HgAsO3 (space group P-31m, trigonal) / r²SCAN+rVV10 / electron density-of-states effective mass 0.23 m₀ / smallest principal value of the conduction-band effective mass tensor 0.15 m₀ / electron effective mass in the heaviest direction 0.29 m₀ / energy of the next band above the CBM at the same k-point, relative to the CBM 3.73 eV / hole density-of-states effective mass 1.59 m₀ / m_h* along the lightest direction 0.37 m₀
MgF6 (space group I4/mmm) / DFT (r2SCAN) / magnetization M 0.0 μ_B/atom
InOI (space group Cmcm) / DFT (r2SCAN) (remark: or more) / hole effective mass in the heaviest direction 50 m₀
BaInGeH (space group P3m1, trigonal) / DFT (r2SCAN) / calculated bandgap 0.6 eV
SrCaSi (space group Pnma) / r²SCAN+rVV10 / electron density-of-states effective mass 0.38 m₀ / smallest principal value of the conduction-band effective mass tensor 0.13 m₀ / electron effective mass in the heaviest direction 0.79 m₀ / energy of the next band above the CBM at the same k-point, relative to the CBM 0.82 eV / hole density-of-states effective mass 1.91 m₀ / m_h* along the lightest direction 0.43 m₀
L12 YPt3 (space group Pm-3m, cubic) / phonons alone in PBEsol, at 300 K / electron mean free path λ (300 K) 10.9 nm
BaAl2Te4 (space group I422, tetragonal) / r²SCAN+rVV10 / magnetization M 0.0 μ_B/atom
TaSe2 (tantalum(IV) selenide) (space group Fd-3m, cubic) / DFT (r2SCAN) / mass per unit volume 8.38 g cm⁻³ / energy above the convex hull of competing phases 81 meV atom⁻¹ / cohesive energy of the solid 5.20 eV/atom / electronic DOS g(E_F) 0.46 per eV per atom [experiment: TaSe2 (2H, P63/mmc): density = 8.669 g/cm³]